First-principles data

formula & system & theory & remark & result \\
\hline
aqueous cleavage of the Ti-N bond of Ti(NH2)3-NHTi(NH2)3 (a cluster model of a nitrogen-rich nitride of Ti) by H2O2 (keeping its O-O bond) & plus 3 explicit H2O, etchant conc. 1 M, route beginning with attachment of the incoming group to the metal & ωB97M-V/SMD//B3LYP-D4 & this method missed its lab check; includes the metal's uptake of water; the metal may hold too few waters; forms with a further bridge, which can be much lower, were left out & electronic energy of the third intermediate relative to the separated reactants (with the bond whole and a new group other than water on the metal) -584.5 kJ/mol; electronic energy of the fourth transition state relative to the separated reactants (Ti-N breaks) -548.8 kJ/mol \\
hexagonal GaN & B–Be complex (B$_{\mathrm{Ga}}$–Be$_{\mathrm{i}}$), charge +1, spin 1/2, about Cs symmetry, nucleus: N with 1 B at 1.64 Å, 1 Be at 1.80 Å and 3 Ga at 2.04 to 2.11 Å, 1.64 Å from the atom with the most spin, mean of 2 alike & r2SCAN on HSE06 geometries & this charge is never the stable one & quadrupole coupling eQVzz/h of ¹⁴N 1.39 MHz; net spin on the atom (in its Voronoi cell) 0.053 electrons \\
non-crystalline SiO$_{2}$ carrying 4.1 OH per nm² of surface & N atom (in C2H6NZr; bonded to 2 C and Zr) of the adsorbed product of the step O-H* + (O)2Zr(NMe2)2* → (O)3Zr(NMe2)* + HNMe2 (earlier: Zr(NMe2)4 binds at O-H and loses NMe2 as HNMe2, then the grafted group loses NMe2 as HNMe2 to another O-H), adsorbate coverage of 0.69 per nm² & r2SCAN+rVV10 & one small patch, and a learned potential made the glass; the surface is metastable, as it has a lower form; the product may have lower forms & bond length N-C 1.45 Å; bond length N-Zr 1.99 Å; height above the adsorbate-free surface's top heavy atom 2.0 Å \\
amorphous oxide with a metal composition of In:Ga:Zn = 5:1:3 & O atom (bonded to 1 In and 2 Zn; 3.88 Å from the defect) at interstitial H (charge -1; as a hydroxyl; nearest metals Zn at 2.6 Å, Zn at 2.6 Å, In at 2.6 Å, In at 2.6 Å and Ga at 2.7 Å) & r2SCAN & not checked against measurements; a learned potential made the glass; metals trap two of the electrons, and in HSE06 such forms are almost never as stable as charge +1; includes a lasting rearrangement of the glass; without the cell's charged background, about 0.2 eV higher per unit of positive charge; with the core hole its sign may differ & initial-state O 1s binding-energy shift (relative to its element's mean in the defect-free film) -0.27 eV; initial-state O 1s binding-energy shift (relative to the same atom without the defect) -0.03 eV \\